Calculated properties

With r2SCAN, we obtain for Li2PtCl4 [P4/mmm] an electron mass (in the ab plane) of 0.52 m_e and an electron mass (along c) of 4.8 m_e.
With r²SCAN+rVV10, we obtain for Rb₂SbBrCl₆ [P1̄] an electron mass (at 15° from [1−1−1]) of 0.31 m_e, an electron mass (at 23° from the normal to the bc plane) of 0.69 m_e and an electron mass (at 6° from [01−1]) of 2.3 m_e.
Calculations on CaP₄O₁₁ [P2₁/c] with r2SCAN yield an electron mass (normal to the bc plane) of 0.56 m_e, an electron mass (along b) of 0.59 m_e and an electron mass (along c) of 0.64 m_e.
Calculations on NaMgRhF₆ [P3̄1c] with r2SCAN yield an electron mass (in the ab plane) of 20 m_e.